Q: What does TM give for a 2D form of TaSeTe [#156] (thickness of 4 layers) (remark: doubtful)?
A: The work function is 4.76 eV.

Q: What does r2SCAN give for Pb₂Si [#225]?
A: The volume is 29.6 Å³/atom.

Task: estimate the EV93 result for LaZn₂Al₂ [#139].
Answer: density of states within about 0.4 eV of the Fermi level 0.311 states/eV per atom

Task: estimate the LDA result for a neutral Ga vacancy (site 1 of 2) in La5Ga4Al [P4/mmm] (40-atom cell, from the pure elements) (remark: doubtful: it includes the strain energy of another functional's geometry).
Answer: formation energy 1.48 eV

Task: estimate the r2SCAN+rVV10 result for a sheet of ZrPt2Se5Te [Cm] (2 layers) (remark: doubtful).
Answer: electron affinity 4.53 eV

Q: What does r2SCAN give for the (10-10) surface of AuBi2Sb [R-3m] (7.4 Å film)?
A: The density of states within about 0.2 eV of the Fermi level is 0.261 states/eV per atom.

Q: What does PBEsol give for Sr₄RhAg [#15]?
A: The density of states within about 0.4 eV of the Fermi level is 0.605 states/eV per atom, the shear modulus (Hill average) is 10.39 GPa, the Young's modulus (Hill average) is 27.28 GPa, the Poisson's ratio (Hill average) is 0.313, the longitudinal speed of sound in a polycrystal is 2.875 km/s and the transverse speed of sound in a polycrystal is 1.500 km/s.

Q: What does r2SCAN-L give for β-diniobium carbide?
A: The density of states within about 0.4 eV of the Fermi level is 0.493 states/eV per atom.

Task: estimate the optB86b-vdW result for Zn₂Sn₂BiAsSb₂ [#1].
Answer: density of states within about 0.4 eV of the Fermi level 0.078 states/eV per atom

Q: What does r2SCAN give for Ba₂MgPtO₆ [#225]?
A: The lattice constant a is 8.087 Å.

Q: What does PBEsol give for zinc on the aluminum site (site 1 of 3) in RhCo₅Al₆ [#123] (site fraction 1/24)?
A: The density of states within about 0.4 eV of the Fermi level is 0.436 states/eV per atom.

Task: estimate the r2SCAN+D3(BJ)-ATM result for bromine on the selenium site (site 5 of 5) in Ta₂Pt₂Se₅Te₃ [#156] (site fraction 1/20).
Answer: density of states within about 0.4 eV of the Fermi level 0.400 states/eV per atom

Task: estimate the r2SCAN result for ScZr₃Sb₂P₂ [#8].
Answer: volume 21.4 Å³/atom

Task: estimate the r2SCAN result for a (110)-oriented LaYAuZn surface [#99] (10.2 Å thick film).
Answer: mean distance to the nearest neighbour 2.997 Å, distance between the film's outermost nuclei 7.849 Å and shortest distance between two atoms 2.888 Å

Task: estimate the r2SCAN result for tantalum on the hafnium site in HfZr₄N₄ [#87] (site fraction 1/4).
Answer: density of states within about 0.4 eV of the Fermi level 0.370 states/eV per atom

Q: What does PBEsol give for Ti₂Pd₂Sn [#166]?
A: The transverse speed of sound in a polycrystal is 1.767 km/s and the elastic Debye temperature is 235.8 K.

Q: What does HSE06 give for Ta₃WC₄ [#12]?
A: The density of states within about 0.4 eV of the Fermi level is 0.287 states/eV per atom.

Q: What does HSE06 give for a (101)-oriented Nb₃B₂ surface [#127] (5.8 Å thick film) (remark: doubtful: it includes the strain energy of another functional's geometry)?
A: The surface energy is 3.66 J/m2.

Task: estimate the vdW-DF3-opt2 result for Cl substituting for Se (next to 1 Cd, 2 Pb and 3 Sn) in PbCdSn2Se4 [P2/m] (1 in 16).
Answer: calculated gap between filled and empty levels 0.000 eV

Q: What does LDA give for a neutral missing magnesium atom (site 1 of 3) in Mg₃Cd₂Zn₃O₈ [#8] (32-atom host supercell)?
A: The calculated widest gap near the Fermi level is 0.884 eV and the calculated gap between filled and empty levels is 0.000 eV.

Task: estimate the PBEsol result for a (001)-oriented Ti₂Ni surface [#139] (14.4 Å thick film).
Answer: net magnetic moment 0.35 μB/atom

Task: estimate the HSE06+D3(BJ) result for phosphorus on the selenium site in TaMo₃S₇Se [#156] (site fraction 1/4).
Answer: substitution energy 1.60 eV

Task: estimate the N12 result for a (101)-oriented Mg₄Pt₅Cu surface [#123] (11.6 Å thick film) (remark: doubtful: it includes the strain energy of another functional's geometry).
Answer: surface energy 1.94 J/m2

Q: What does PBEsol give for the (001) surface of Y2Pt2In3 [C2/m] (6.8 Å film)?
A: The work function is 4.07 eV.